r2SCAN+rVV10 gives S(Cl) in BaClO3V [Pnma, #62] (1 out of 8) (remark: doubtful: it includes the strain energy of another functional's geometry) a substitution energy E_sub of 3.34 eV. HSE12 predicts that the (11-20) face of lithium gold hydride (LiAuH2) [R-3m, #166] (4.7 Å thin film) has an E_vac − E_VBM of 5.68 eV. r2SCAN predicts that Si(In)⁰ in calcium copper indium silicide (Ca3CuIn3Si2) [P31m, #157] (simulation box of 27 atoms) has an average outward breathing displacement of the defect's nearest neighbours of -0.058 Å and a maximum host-atom displacement of 0.162 Å. HISS predicts that ordered Mn3Al9.5Ga0.5 [Cm, #8] has an electronic DOS in a window of about ±0.4 eV centered on the Fermi energy of 0.304 states/eV per atom, a DOS spin polarization near EF of -2.09 % and a largest on-site spin moment of 3.376 Bohr magnetons. r2SCAN predicts that the (11-20) face of intermetallic Hf2PdNi3Al2 [P3m1, #156] (6.1 Å thin film) has an E_surf of 2.18 J/m². PET-OMat-S (machine-learned potential) gives Zr(Ta) (13-fold site) in intermetallic Ta3Mn [P4/mmm, #123] (1 out of 24) a substitution energy E_sub of 0.41 eV. r2SCAN gives V(Sn)⁰ in titanium tin oxide (Ti6Sn2O) [Fm-3m, #225] (simulation box of 36 atoms) an average outward breathing displacement of the defect's nearest neighbours of 0.033 Å and a maximum host-atom displacement of 0.112 Å. LDA predicts that Se(S) (next to 4 Ag and 2 Y) in calcium yttrium silver sulfide (CaYAgS3) [C2/m, #12] (1 out of 18) (remark: doubtful: it includes the strain energy of another functional's geometry) has a substitution energy E_sub of 0.49 eV. HSE06 gives the (100) face of ordered InAs0.2Sb0.8 [I-4, #82] (5.1 Å thin film) a computed Eg^dir of 0.878 eV. PBEsol gives LaSSeTl [R3m, #160] a lowest optical-branch frequency at the BZ center (negative for an imaginary mode) of 44.75 cm⁻¹. HSE03 predicts that C(N) in lanthanum nitride (LaN2) [I4/mmm, #139] (6.25% C-doped) has an electronic DOS in a window of about ±0.4 eV centered on the Fermi energy of 0.458 states/eV per atom. PBEsol gives V(Al)⁰ (site 2 of 3) in intermetallic TiCo3Al2 [Cmmm, #65] (simulation box of 36 atoms) an electronic DOS in a window of about ±0.4 eV centered on the Fermi energy of 0.608 states/eV per atom, a largest on-site spin moment of 0.000 Bohr magnetons and a DOS spin polarization near EF of 1.89 %.